## Ta₂WB₆ (space group R3̄m)
RPA@r²SCAN results
mixing energy relative to TaB₂ and WB₂ in the P6/mmm structure: 0.589 meV per atom